First-principles data

| formula | space group | system | theory | remark | result |
|---|---|---|---|---|---|
| Ta₅Si₃N | P6₃/mcm | neutral Si vacancy, 36-atom supercell | r2SCAN | - | density of states within about 0.4 eV of the Fermi energy 0.396 states/eV per atom |
| Ti₅Pd | P2/m | - | r2SCAN | - | density of states within about 0.4 eV of the Fermi energy 1.336 states/eV per atom; VRH shear modulus G 37.74 GPa; Young's modulus (Voigt–Reuss–Hill average) 103.2 GPa; Poisson's ratio (Hill) 0.367; polycrystalline longitudinal sound velocity 5.562 km/s; transverse elastic wave velocity in the polycrystal 2.548 km/s |
| U2CoPtSn | Pmc21 | - | MS0 | doubtful | density of states within about 0.4 eV of the Fermi energy 1.752 states/eV per atom; near-EF spin polarization 60.86 %; highest spin moment of any atom 1.727 μ_B |
| TiCu₂ | Cmcm | - | PBEsol | - | density of states within about 0.4 eV of the Fermi energy 0.590 states/eV per atom |
| RhCu₇ | Fm3̄m | neutral Cu on the Rh site, 32-atom supercell | PBEsol | - | density of states within about 0.4 eV of the Fermi energy 0.406 states/eV per atom |
| BaAu2In | R-3m | neutral Au vacancy, 32-atom cell | HSE06 | - | density of states within about 0.4 eV of the Fermi energy 0.479 states/eV per atom |
| Y₂PTe | R3̄m | P-site As, As doping level: 25% | optB88-vdW | - | density of states within about 0.4 eV of the Fermi energy 0.363 states/eV per atom |
| CsCl-type IrAl | - | - | PBEsol | doubtful | density of states within about 0.4 eV of the Fermi energy 0.368 states/eV per atom |
| Zr₃TiSeTe₇ | P3m1 | Te-site I (site 6 of 7), on 1 of 21 sublattice sites | MS0 | - | density of states within about 0.4 eV of the Fermi energy 0.388 states/eV per atom |
| La₂Pd₄GaAl₃ | C222 | neutral interstitial H, 30-atom supercell | r2SCAN | - | density of states within about 0.4 eV of the Fermi energy 0.577 states/eV per atom |
| TaW₃N₄ | P6̄m2 | N-site S (next to 3 Ta and 3 W), on 1 of 16 sublattice sites | r2SCAN | - | density of states within about 0.4 eV of the Fermi energy 0.420 states/eV per atom |
| SrPd₂SnAs | P4/nmm | neutral As vacancy, 30-atom supercell | r2SCAN | - | density of states within about 0.4 eV of the Fermi energy 0.455 states/eV per atom |